DFT results

wurtzite GaN [P63mc], Mn on Ga's site next to a vacancy of N, charge 0, spin 5/2, about Cs symmetry, nucleus: Ga with 4 N at 1.92 to 1.96 Å, 3.29 Å from the atom with the most spin, mean of 2 alike by DD-PBE0 on HSE06 geometries -> quadrupole coupling eQVzz/h of ⁶⁹Ga -7.72 MHz, net spin on the atom (in its Voronoi cell) 0.008 electrons
β-Ga2O3 [C2/m], Fe-Mg pair (Fe(Ga)–Mg(Ga)), charge 0, spin 2, on the Ga site with 6 O at a mean 2.00 Å and the Ga site with 6 O at a mean 2.00 Å, about C1 symmetry, nucleus: Ga with 6 O at 1.92 to 2.11 Å, 3.06 Å from the atom with the most spin by r²SCAN on HSE06 geometries -> quadrupole coupling eQVzz/h of ⁶⁹Ga 13.5 MHz, net spin on the atom (in its Voronoi cell) 0.004 electrons